First-principles data

Compound  Symmetry  Method  Result
Mg₅GaSn₆  Cmmm  r2SCAN  electron occupation of the 4s subshell per gallium atom 1.6; Ga 4s-band center vs. E_F (occupied states) -4.99 eV; electron occupation of the 4p subshell per gallium atom 1.9; Ga 4p-band center vs. E_F (occupied states) -4.19 eV; electron occupation of the 5s subshell per tin atom 1.7; Sn 5s-band center vs. E_F (occupied states) -7.06 eV
LiBiCu₂O₄  P4/nmm  r2SCAN+U  Cu-site μ_spin magnitude (incl. SOC) 0.63 μ_B